interstitial H in a stack of orthorhombic Hf0.5Zr0.5O2 between W(001) electrodes, 3.0 Å inside the electrode from interface 1, 7.5×10¹³ per cm² | GGA-PBEsol (remark: one site in one model; the oxide holds a little charge at the Fermi level; only its sign was checked against measurements) | change in n-type Schottky barrier height, ΔSBH_n (positive with rising EWF): 0.00 eV
a Pt vacancy in a stack of monoclinic HfO2(010) between Pt(111) electrodes, in the electrode's outer plane at interface 1, at a site bonded to 1 O + 9 Pt, 9.4×10¹³ per cm² | LAK (remark: one site in one model; run without spin; only its sign was checked against measurements) | change in n-type Schottky barrier height, ΔSBH_n (positive with rising EWF): 0.06 eV
Mo vacancy in a stack of amorphous Al2O3 between Mo(110) electrodes, at interface 1, in the electrode monolayer next to the oxide, with 3 Al–defect and 10 Mo–defect bonds, 8.9×10¹³ cm⁻² | LAK (remark: one site in one model; the defect moves or rebonds away from this site; includes a wider rearrangement of the stack; only its sign was checked against measurements) | change in n-type Schottky barrier height, ΔSBH_n (positive with rising EWF): 0.47 eV
H on O's site in a stack of amorphous Al2O3 between TiN(001) electrodes, 1.9 Å from the outermost atomic plane of the electrode at interface 1, coordinated by 3 Al and 1 Ti, 8.6×10¹³ cm⁻² | r²SCAN (remark: one site in one model; includes another atom's leaving its site; includes a wider rearrangement of the stack; another form of the defect shifts it differently; only its sign was checked against measurements) | change in n-type Schottky barrier height, ΔSBH_n (positive with rising EWF): 0.17 eV
F_O substitutional defect in the TiN(001)/m-HfO2(010)/TiN(001) heterostructure, 2.1 Å from the outermost atomic plane of the electrode at interface 1, coordinated by 3 Hf and 1 Ti, 9.4×10¹³ cm⁻² | r²SCAN (remark: one site in one model; includes another atom's leaving its site; includes a wider rearrangement of the stack; only its sign was checked against measurements) | change in n-type Schottky barrier height, ΔSBH_n (positive with rising EWF): -0.21 eV
N interstitial in a TiN(001)/amorphous SiO2/TiN(001) stack containing 1.7 additional O per nm², N = 8.6×10¹³ cm⁻², 2.0 Å from the electrode's outermost plane at interface 1 | r²SCAN (remark: one site in one model; another form of the defect shifts it differently; only its sign was checked against measurements) | change in n-type Schottky barrier height, ΔSBH_n (positive with rising EWF): 0.25 eV
interstitial F in a stack of amorphous HfO2 between Ru(0001) electrodes, 2.7 Å inside the electrode from interface 1, 10.5×10¹³ per cm² | HSE (remark: one site in one model; run without spin; only its sign was checked against measurements) | change in n-type Schottky barrier height, ΔSBH_n (positive with rising EWF): 0.05 eV
O_i in a supercell of m-ZrO2(010) between TiN(001) electrode slabs with an added 5.5 O per nm², N = 9.2×10¹³ cm⁻², 2.5 Å from the electrode's outermost plane at interface 1 | LAK (remark: one site in one model; only its sign was checked against measurements) | change in n-type Schottky barrier height, ΔSBH_n (positive with rising EWF): 0.18 eV
O vacancy (V_O) in an MIM stack of amorphous Al2O3 with TaN(001) electrodes, 4.8 more O atoms/nm², N = 8.0×10¹³ cm⁻², a-Al2O3 site coordinated to 3 Al, 4.1 Å from the electrode's outermost plane at interface 1 | LAK (remark: one site in one model; includes a wider rearrangement of the stack; only its sign was checked against measurements) | change in n-type Schottky barrier height, ΔSBH_n (positive with rising EWF): -0.03 eV
Y_Si in the Mo(110)/a-SiO2/Mo(110) stack with 1.8 excess O per nm², N = 8.9×10¹³ cm⁻², a-SiO2 site coordinated to 4 O, 3.9 Å from the electrode's outermost plane at interface 1 | r²SCAN (remark: one site in one model; the defect moves or rebonds away from this site; includes a wider rearrangement of the stack; only its sign was checked against measurements) | change in n-type Schottky barrier height, ΔSBH_n (positive with rising EWF): 0.45 eV
O interstitial in an electrode/dielectric/electrode stack of amorphous HfO2 between Ti3AlC(001), N = 7.2×10¹³ cm⁻², 1.8 Å from the electrode's outermost plane at interface 2 | GGA-PBEsol (remark: one site in one model; the oxide holds a little charge at the Fermi level; only its sign was checked against measurements) | change in n-type Schottky barrier height, ΔSBH_n (positive with rising EWF): 0.09 eV
substitutional N at the O site in amorphous Al2O3 between two Ru(0001) electrodes, 1.4 Å from the outermost atomic plane of the electrode at interface 1, coordinated by 2 Al and 1 Ru, 10.5×10¹³ cm⁻² | LAK (remark: one site in one model; the defect moves or rebonds away from this site; only its sign was checked against measurements) | change in n-type Schottky barrier height, ΔSBH_n (positive with rising EWF): -0.20 eV
W(110)/m-HfO2(010)/W(110) stack with an interstitial O, embedded 2.5 Å in the electrode at interface 1, 9.4×10¹³ cm⁻² | r²SCAN (remark: one site in one model; only its sign was checked against measurements) | change in n-type Schottky barrier height, ΔSBH_n (positive with rising EWF): 0.03 eV
an O vacancy in a stack of monoclinic HfO2(010) between Mo(110) electrodes, 2.2 Å from the electrode's outer plane at interface 2, at a site bonded to 2 Hf + 1 Mo, 9.4×10¹³ per cm² | LAK (remark: one site in one model; only its sign was checked against measurements) | change in n-type Schottky barrier height, ΔSBH_n (positive with rising EWF): -0.02 eV
Ru vacancy in a stack of amorphous SiO2 between Ru(0001) electrodes with 1.1 more O per nm², at interface 1, in the electrode monolayer next to the oxide, with 1 O–defect and 9 Ru–defect bonds, 10.5×10¹³ cm⁻² | HSE (remark: one site in one model; run without spin; only its sign was checked against measurements) | change in n-type Schottky barrier height, ΔSBH_n (positive with rising EWF): -0.05 eV
single missing O atom in a stack of amorphous Al2O3 between two W(110) electrodes, 1.3 Å from the outermost atomic plane of the electrode at interface 2, coordinated by 1 Al and 3 W, 8.8×10¹³ cm⁻² | HSE (remark: one site in one model; only its sign was checked against measurements) | change in n-type Schottky barrier height, ΔSBH_n (positive with rising EWF): -0.06 eV